{"formula": "Mn₅Si", "sg": "P4/mmm", "xc": "r2SCAN meta-GGA", "reflectance trough wavelength [nm]": 390, "reflectance at the dip [%]": 45}
{"formula": "WNiPt", "sg": "Imm2", "xc": "r2SCAN meta-GGA", "reflectance trough wavelength [nm]": 740, "reflectance at the dip [%]": 57}
{"formula": "La₈P₃SeS₄", "sg": "R-3m", "xc": "r²SCAN+rVV10", "reflectance trough wavelength [nm]": 670, "reflectance at the dip [%]": 4}
{"formula": "AgCu₂Hf", "sg": "Fm-3m", "xc": "r2SCAN meta-GGA", "reflectance trough wavelength [nm]": 490, "reflectance at the dip [%]": 28}
{"formula": "AlRhTm", "sg": "Pnma", "xc": "r2SCAN meta-GGA", "reflectance trough wavelength [nm]": 560, "reflectance at the dip [%]": 49}
{"formula": "Zn₂Ag₂Sr", "sg": "I4/mmm", "xc": "r2SCAN meta-GGA", "reflectance trough wavelength [nm]": 600, "reflectance at the dip [%]": 74}
{"formula": "Rh₂MgY₆", "sg": "Immm", "xc": "r2SCAN meta-GGA", "reflectance trough wavelength [nm]": 720, "reflectance at the dip [%]": 53}
{"formula": "Be₂Co₃Ge", "sg": "P-3m1", "xc": "r2SCAN meta-GGA", "reflectance trough wavelength [nm]": 490, "reflectance at the dip [%]": 46}
{"formula": "Ir₃TiY₂", "sg": "P6₃/mmc", "xc": "r2SCAN meta-GGA", "reflectance trough wavelength [nm]": 400, "reflectance at the dip [%]": 50}
{"formula": "La₆Si₂Te₃S", "sg": "C2/m", "xc": "r²SCAN+rVV10", "reflectance trough wavelength [nm]": 620, "reflectance at the dip [%]": 28}
{"formula": "AlGaCuV", "sg": "Pmmm", "xc": "r2SCAN meta-GGA", "reflectance trough wavelength [nm]": 410, "reflectance at the dip [%]": 41}
{"formula": "AlCu₃", "sg": "R-3m", "xc": "r2SCAN meta-GGA", "reflectance trough wavelength [nm]": 470, "reflectance at the dip [%]": 41}